Simulation summary

| crystal | symmetry | theory | remark | formation energy [eV/atom] |
|---|---|---|---|---|
| AgKSbCl6 | C2, #5 | MS1 | doubtful: it includes the strain energy of another functional's geometry | -0.97 |
| In2CF2 | P-3m1, #164 | r²SCAN | - | -1.00 |
| Al6RhRu5 | P4/mmm, #123 | GGA-PBEsol | - | -0.72 |
| Al2In2Sb3As | R3m, #160 | GGA-PBEsol | - | -0.12 |
| AlIrNb6 | Pm-3, #200 | LDA | - | -0.33 |
| Sr2Li2HfSe5 | C2/m | MACE-MPA-0+D3(BJ) (machine-learned potential) | - | -1.67 |
| IrBaSiO6 | P312, #149 | GGA-PBEsol | doubtful | -1.94 |
| GaNi2Sc2 | Immm, #71 | vdW-DF2 | - | -0.59 |
| InAuAg2 | P4/mmm, #123 | HSE | - | -0.13 |
| InTi2ZrC | P4/mmm, #123 | rev-vdW-DF2 | - | -0.58 |
| BeAuAs | P63mc, #186 | AM05 | - | -0.02 |
| ZnPd2Ta | P4/mmm, #123 | OFR2 | - | -0.44 |
| Ag2HgGeSe4 | I-42m | PET-OMAD-S (machine-learned potential) | - | -0.17 |
| Li2KAs | R-3m, #166 | r²SCAN | - | -0.73 |
| ScAlN2 | C2/m | r²SCAN | - | -1.74 |
| BaCaMg2In2 | P-3m1 | r2SCAN-L | - | -0.38 |